DFT results

## VMnRuZn (#216), (110)-oriented surface, film thickness 8.3 Å
BEEF-vdW results
remark: doubtful
D(E) averaged from about 0.2 eV below to about 0.2 eV above EF: 0.840 states/eV per atom
spin polarization near the Fermi level: -26.47 %
maximum atom-resolved spin moment: 3.595 Bohr magnetons

## Pd4Au3Sn2 (#12), (010)-oriented surface, film thickness 6.2 Å
HISS results
remark: doubtful
D(E) averaged from about 0.2 eV below to about 0.2 eV above EF: 0.227 states/eV per atom

## Co3Ga (#139), (100)-oriented surface, film thickness 7.2 Å
DFT-PBEsol results
D(E) averaged from about 0.2 eV below to about 0.2 eV above EF: 1.461 states/eV per atom
spin polarization near the Fermi level: -67.77 %
maximum atom-resolved spin moment: 1.802 Bohr magnetons

## Nb2Pd (#140), (101)-oriented surface, film thickness 9.9 Å
DFT-PBEsol results
D(E) averaged from about 0.2 eV below to about 0.2 eV above EF: 1.184 states/eV per atom

## TaNbW2 (#123)
HSEsol+SOC results
D(E) averaged from about 0.2 eV below to about 0.2 eV above EF: 0.646 states/eV per atom
avg. Fermi velocity vF: 6.780 10⁵ m/s

## MgRuGa2 (#14), (010)-oriented surface, film thickness 3.7 Å
BEEF-vdW results
D(E) averaged from about 0.2 eV below to about 0.2 eV above EF: 0.643 states/eV per atom

## W5Ag3 (#71)
DFT (LDA) results
D(E) averaged from about 0.2 eV below to about 0.2 eV above EF: 0.671 states/eV per atom

## Ti7Nb3 (#12)
DFT-HSE06 results
D(E) averaged from about 0.2 eV below to about 0.2 eV above EF: 1.079 states/eV per atom

## Mg3IrAu2 (#123)
DFT (LDA) results
D(E) averaged from about 0.2 eV below to about 0.2 eV above EF: 0.296 states/eV per atom

## L12-ordered Au3Cu
mTASK results
remark: doubtful
D(E) averaged from about 0.2 eV below to about 0.2 eV above EF: 0.232 states/eV per atom

## Ti2NbCN2 (I4mm)
r2SCAN+D3(BJ)-ATM results
D(E) averaged from about 0.2 eV below to about 0.2 eV above EF: 0.311 states/eV per atom

## BaIr2 (#212), (001)-oriented surface, film thickness 8.4 Å
DFT-PBEsol results
D(E) averaged from about 0.2 eV below to about 0.2 eV above EF: 0.705 states/eV per atom

## TiAg2Al (#123), (110)-oriented surface, film thickness 8.4 Å
DFT-HSE06 results
D(E) averaged from about 0.2 eV below to about 0.2 eV above EF: 0.389 states/eV per atom
spin polarization near the Fermi level: 17.42 %
maximum atom-resolved spin moment: 1.603 Bohr magnetons

## NbZnGa (P4/nmm)
r2SCAN+SOC results
D(E) averaged from about 0.2 eV below to about 0.2 eV above EF: 0.210 states/eV per atom

## Ti4AlSnC2 (P-6m2), (11-20) surface, 6.2 Å film
DFT-r2SCAN results
D(E) averaged from about 0.2 eV below to about 0.2 eV above EF: 0.717 states/eV per atom

## Y5Bi4S (#87)
DFT-PBEsol results
D(E) averaged from about 0.2 eV below to about 0.2 eV above EF: 0.261 states/eV per atom
arithmetic mean of the Voigt and Reuss shear moduli: 36.79 GPa
polycrystalline Young's modulus (Hill): 92.71 GPa
stiffness matrix element C11: 143.2 GPa
stiffness matrix element C12: 37.05 GPa
stiffness matrix element C13: 16.20 GPa